Computed values

r²SCAN with HSE06's shift run on amorphous Sb36Ge24Te26S14 (remark: a learned potential made the glass; this method failed a lab check: Tauc gap, between like materials) finished: calculated Tauc gap = 0.536 eV
HSE06 + spin-orbit coupling run on YAgO2 (space group P63/mmc), conduction-band electrons finished: Seebeck coefficient at 600 K (doping 1e+21 per cm³) = -56 μV/K
DFT-r2SCAN run on WPdPt (space group Imm2) finished: field gradient Vzz (W) = -5.84 ×10²¹ V/m², field gradient's asymmetry (W) = 0.84
r²SCAN with HSE06 band edges run on Cu2HfTe3 (space group C2/m), Gd at the Cu position (GdCu), site 4i at 0.29 0 0.58, in the growth that favours it most finished: formation energy with Fermi level at valence band top (charge +2) = 1.49 eV
DFT-r2SCAN run on ErGa2/GaN (000-1) contact finished: interface energy = 1.08 J/m²
DFT-r2SCAN run on Cu3Au2Zn2 (space group C2/m), recoil-free γ-ray resonance absorption by gold-197 finished: quadrupole splitting (Au) = -1.65 mm/s, field gradient Vzz (Au) = -15.0 ×10²¹ V/m², field gradient's asymmetry (Au) = 0.50
DFT-r2SCAN run on HgMoO4 (space group C2/c) finished: field gradient Vzz (Hg) = -52.2 ×10²¹ V/m², field gradient's asymmetry (Hg) = 0.37, quadrupole coupling size (Hg) = 489 MHz, highest NQR line (Hg) = 250 MHz
r²SCAN+U run on KNiAl2(PO4)3·2H2O (space group C2/c), at 300 K finished: median free path (heat carriers) = 5.7 nm, median speed (heat carriers) = 2.5 km/s, median lifetime (heat carriers) = 2.4 ps
DFT-r2SCAN run on La6PtGa2 (space group P-62m) finished: field gradient Vzz (Pt) = 1.45 ×10²¹ V/m², field gradient's asymmetry (Pt) = 0.00
DFT-r2SCAN run on Er3Al5O12 (space group Ia-3d), at 600 K finished: frequency below which heat is carried (50%) = 55 cm-1, frequency below which heat is carried (90%) = 209 cm-1
HSE06 + spin-orbit coupling run on GaSb0.5P0.5/AlSb0.1875P0.8125 heterojunction on AlSb0.1875P0.8125(110) (remark: the electron barrier from the first layer into the second and hole barrier from the first layer into the second missed their lab checks) finished: electron barrier from the first layer into the second = -0.160 eV
r²SCAN+rVV10 with HSE06 band edges run on Cr (100) [Im-3m] on top of B4C (010) [Cm] (remark: this method failed a lab check: a barrier's change between two metals on one substrate) finished: electron barrier = 2.12 eV, hole barrier = 1.66 eV
r²SCAN+rVV10 run on Rb2AgAuBr6 (space group I4/mmm) finished: field gradient Vzz (Au) = -2.80 ×10²¹ V/m², field gradient's asymmetry (Au) = 0.00, quadrupole coupling size (Au) = 37.0 MHz, highest NQR line (Au) = 18.5 MHz
DFT-r2SCAN run on MgZrAu2 (space group P4/mmm), 197Au Mössbauer spectrum finished: quadrupole splitting (Au) = -0.67 mm/s, field gradient Vzz (Au) = -6.31 ×10²¹ V/m², field gradient's asymmetry (Au) = 0.00
r²SCAN + spin-orbit coupling run on Hf2VAuC (space group P4/mmm) finished: magnetic anisotropy constant = 0.15 MJ/m³, magnetic anisotropy energy = 0.077 meV per magnetic atom
DFT-r2SCAN run on Na2AuP (space group Cmcm) finished: field gradient Vzz (Au) = -53.6 ×10²¹ V/m², field gradient's asymmetry (Au) = 0.38
DFT-r2SCAN run on Nb3WIr4 (space group Pmmm) finished: field gradient Vzz (W) = -3.32 ×10²¹ V/m², field gradient's asymmetry (W) = 0.91
DFT-r2SCAN run on amorphous Ga29S71 finished: static dielectric constant = 8.269
DFT-r2SCAN run on CrPt2Au (space group P4/mmm) finished: field gradient Vzz (Au) = -7.34 ×10²¹ V/m², field gradient's asymmetry (Au) = 0.00, quadrupole coupling size (Au) = 97.1 MHz, highest NQR line (Au) = 48.5 MHz
DFT-r2SCAN run on MoMnAl (space group I4mm) (remark: elastically unstable) finished: elastic constant (C11) = 145 GPa, elastic constant (C12) = 175 GPa, elastic constant (C13) = 101 GPa, elastic constant (C33) = 237 GPa, elastic constant (C44) = 97.9 GPa, elastic constant (C66) = 109 GPa
evGW0 run on ilmenite-type MgTiO3, on the r2SCAN structure finished: calculated least direct gap = 6.26 eV; vs experimental value: band gap 3.7 eV (298 K)
DFT-r2SCAN run on Fe3CoPd12 (space group P4/mmm) finished: magnetic moment = 1.03 μB per atom
DFT-r2SCAN run on Y2NbIr4Ga3 (space group P-4m2) finished: universal anisotropy index = 1.3
r²SCAN+rVV10 run on Ba6PdP2 (space group C2/m) finished: field gradient Vzz (P) = 0.84 ×10²¹ V/m², field gradient's asymmetry (P) = 0.08